1. InZr2C MAX phase: DFT (r2SCAN) plasma frequency 3.83 eV, rms Fermi velocity 6.33 ×10⁵ m/s, resistivity times mean free path 21.7 ×10⁻¹⁶ Ω m², lowest plasma frequency 1.81 eV, highest plasma frequency 4.51 eV, resistivity times mean free path along best axis 16.0 ×10⁻¹⁶ Ω m²